(100)-oriented CuBe2GaTe4 surface (I-4, No. 82)
functional: r2SCAN+rVV10
surface energy: 0.86 J/m²

Ge8Se7S (Cc), (011) surface
functional: r2SCAN+rVV10
surface energy: 0.42 J/m²

(0001)-oriented SrIBr surface (P-3m1, No. 164)
functional: r²SCAN
surface energy: 0.02 J/m²

(211)-oriented SrPd3Ti4O12 surface (Im-3, No. 204)
functional: r²SCAN
surface energy: 1.23 J/m²

(10-14)-oriented LiSiB6 surface (R-3m, No. 166)
functional: r²SCAN
remark: may be polar
surface energy: 2.14 J/m²

Zn3GeAs2S2 (P-4m2), (100) surface
functional: r²SCAN
remark: may be polar
surface energy: 0.64 J/m²

Ni4GeSi (Pnma), (114) surface, no spin
functional: r²SCAN
surface energy: 1.73 J/m²

(01-12)-oriented Tb4Zr2N5 surface (P-3m1, No. 164)
functional: r²SCAN
surface energy: 1.38 J/m²

(0001)-oriented SrPd4B surface (P6/mmm, No. 191)
functional: r²SCAN
surface energy: 1.22 J/m²

(111)-oriented TlCuMg23Cd7S32 surface (Cm, No. 8)
functional: r²SCAN
surface energy: 0.61 J/m²

MgZnSn2As4 (I-4), (001) surface
functional: r2SCAN+rVV10
surface energy: 0.87 J/m²

Zn16Al15Ge2As15S16 (R3m), (11-20) surface
functional: r²SCAN
surface energy: 0.65 J/m²

(11-23)-oriented Ba3SnSeS3 surface (R3m, No. 160)
functional: r²SCAN
remark: may be polar
surface energy: 0.50 J/m²

(11-20)-oriented Hf2Pt2SnGe surface (R3m, No. 160)
functional: r2SCAN+rVV10
surface energy: 2.27 J/m²

(012)-oriented TaIr2 surface (Pnma, No. 62)
functional: r²SCAN
surface energy: 2.88 J/m²

(001)-oriented Ca8As2S5 surface (C2/m, No. 12)
functional: r²SCAN
surface energy: 0.68 J/m²

Nd15Al16O48 (R32), (10-14) surface
functional: r²SCAN
surface energy: 1.52 J/m²

(110)-oriented MgTaZn6 surface (Fm-3m, No. 225)
functional: r²SCAN
surface energy: 1.52 J/m²

(10-10)-oriented HfTi2AlC2 surface (P63/mmc, No. 194)
functional: r²SCAN
surface energy: 2.10 J/m²

(011)-oriented AgV2F7 surface (P-1, No. 2)
functional: r²SCAN
remark: may be polar
surface energy: 0.54 J/m²

La2Cu2Te (R-3m), (01-15) surface
functional: r²SCAN
surface energy: 0.72 J/m²

(10-14)-oriented KGdO2 surface (R-3m, No. 166)
functional: r²SCAN
surface energy: 0.63 J/m²

(10-11)-oriented HfTiN2 surface (P63/mmc, No. 194)
functional: r²SCAN
surface energy: 2.21 J/m²

(10-10)-oriented ScNi3Cu2 surface (P63mc, No. 186), spin-restricted
functional: r²SCAN
surface energy: 1.97 J/m²